DFT results

With r2SCAN+rVV10, we obtain for the reaction N-H* + SiH(NMe2)3 → N-SiH(NMe2)2* + HNMe2 (first ligand exchange) on NH2/H-terminated AlN(10-10), with one NH2 per surface Al and one H per surface N (in-plane supercell area 0.93 nm²) (remark: not checked against measurements; other bonds change too) a reaction energy (from the separated reactants to the separated products) of -0.34 eV, a reaction energy (from the separated reactants to the adsorbed products, before desorption) of -0.76 eV and a desorption energy of the gaseous product of 0.43 eV.
Calculations on the aqueous oxidation of the Si-Si bond of SiH2(OH)-SiH2PH2 (a cluster model of phosphorus-doped silicon) by HO2⁻ (3 additional explicit water molecules, 1 M etchant, stepwise oxidation) with DLPNO-CCSD(T)/CBS//B3LYP-D4 plus ωB97M-V/SMD solvation (remark: this method missed its lab check) yield a Gibbs energy of the reactant complex relative to the separated reactants (25 °C) of -14.4 kJ/mol, a Gibbs energy of the first transition state relative to the separated reactants (Si-O forms, 25 °C) of 22.5 kJ/mol, a Gibbs energy of the intermediate relative to the separated reactants (adduct, 25 °C) of -2.2 kJ/mol, a Gibbs energy of the second transition state relative to the separated reactants (Si-O forms, Si-Si breaks, O-O breaks and H transfer, 25 °C) of 5.2 kJ/mol and a Gibbs energy of the product complex relative to the separated reactants (25 °C) of -552.8 kJ/mol.
Calculations on the etch step (*N)2SiF2 + H2O(g) → (*N)SiF2(OH) + *NH (H2O breaking the Si-N back bond; once the site has reacted with 1 HF) on a-Si3N4 surface model with 4.3 NH2 sites and 4.3 NH sites per nm² (reacting Si: initial d(Si-F) = 1.59, 1.60 Å, d(Si-N) = 1.72, 1.73 Å, 1.72 Å bond broken, 1.16 nm² supercell) with RPBE//r2SCAN+rVV10 (remark: not checked against measurements; one patch of a glass that a learned potential made; one site of one small amorphous model; the surface is metastable, as it has a lower form) yield an adsorption energy before reaction (negative if bound) of -0.19 eV and a reaction energy (from the separated reactants to the product, at the best site found) of -1.03 eV.
Calculations on an F atom (in HF, which has no bond to the surface; bonded to H; accepting an H bond from O, donating an H bond to O) of reacted F2 (split into F (on Si) and HF (with H from the slab, with no bond to the surface)) on (0001) surface of 4H-SiC with every top-layer Si atom terminated by a single OH (coverage = 1.02/nm2) with PBEsol ΔSCF on r2SCAN+rVV10 geometries (remark: an idealized termination; other products may be lower) yield a core-level F 1s binding energy (from the vacuum level of the adsorbate-free surface, calibrated to one measured line) of 690.57 eV.
Calculations on Ir on Si's site in Si2ON2 in Cmc21 with r²SCAN (remark: the spin is unsure) yield a local moment on the Ir atom (charge +2, in its PAW sphere) of 0.31 μB, a local moment on the Ir atom (charge 0, in its PAW sphere) of 0.58 μB, a local moment on the Ir atom (charge -2, in its PAW sphere) of 0.59 μB, a local moment on the Ir atom (charge -3, in its PAW sphere) of 1.16 μB and a local moment on the Ir atom (charge -4, in its PAW sphere) of 0.60 μB.
Calculations on an O atom (bonded to 2 In and 1 Ga; 3.31 Å from the defect) at an O vacancy holding one H (charge +1; as H on metal; the missing O was bonded to 2 Ga and 1 Zn; nearest metals Ga at 1.8 Å, Zn at 2.0 Å, Ga at 2.8 Å, In at 2.9 Å and In at 3.4 Å) in InGaZnO4 (amorphous) with LAK on r2SCAN geometries (remark: such values missed their lab check; a learned potential made the glass; includes a lasting rearrangement of the glass) yield a quadrupole coupling C_Q of ¹⁷O of 5.67 MHz.
With HSE06 on r2SCAN geometries (VASP), we obtain for Bi on Ge's site at the coherent twin boundary on (111) in Ge in Fd-3m (charge +1) (remark: not checked against measurements) a segregation energy (on the site nearest the fault plane, negative if bound) of -0.063 eV.
With r2SCAN+rVV10, we obtain for a surface In atom (bonded to 4 F and 2 O; 1.3 Å below the surface's top heavy atom) of bixbyite-type In2O3(111) fluorinated to 10.1 F atoms/nm² (remark: one of several forms of this termination) a shortest bond length In-F of 2.07 Å, a longest bond length In-F of 2.35 Å, a shortest bond length In-O of 2.10 Å and a longest bond length In-O of 2.13 Å.
Calculations on an O atom (neighbours Ga at 1.84 Å (which has 5 O), Ga at 1.88 Å (5 O), Ga at 1.95 Å (4 O); 2.47 Å from the defect) at an O vacancy holding one H (charge -1; as H on metal; the missing O was bonded to 3 Ga; nearest metals Ga at 2.1 Å, Ga at 2.2 Å, Ga at 2.3 Å, Ga at 3.1 Å and Ga at 3.7 Å) in amorphous In-Ga oxide (In:Ga = 1:5) with LAK on r2SCAN geometries (remark: such values missed their lab check; a learned potential made the glass; metals trap two of the electrons, and in HSE06 such forms are almost never as stable as charge +1; includes a lasting rearrangement of the glass) yield a quadrupole coupling C_Q of ¹⁷O of 5.68 MHz and a field-gradient asymmetry η of 0.12.
Calculations on an isolated neutral Si–Ta atom pair (head-on impact, CM-frame energies, lowest electronic state obtained) with scalar-relativistic MP2 (remark: not checked against measurements) yield a distance of closest approach (at 300 eV) of 0.793 Å and a distance of closest approach (at 1000 eV) of 0.561 Å.
Calculations on a Si atom (bonded to N and 3 C; one of 4 alike) of gaseous bis(bis(trimethylsilyl)amido)germanium (Ge(hmds)2) (isolated molecule) with r2SCAN+rVV10 yield a bond length Si-N of 1.75 Å, a shortest bond length Si-C of 1.87 Å and a longest bond length Si-C of 1.88 Å.
With scalar-relativistic Hartree-Fock, we obtain for an isolated neutral Na–La atom pair (ΔE = E_pair − ΣE_atom, lowest electronic state identified) (remark: not checked against measurements) an interaction energy (1.8 Å apart) of 8.500 eV, an interaction energy (2 Å apart) of 4.680 eV, an interaction energy (2.2 Å apart) of 2.672 eV, an interaction energy (2.4 Å apart) of 1.569 eV, an interaction energy (2.6 Å apart) of 0.922 eV and an interaction energy (2.8 Å apart) of 0.538 eV.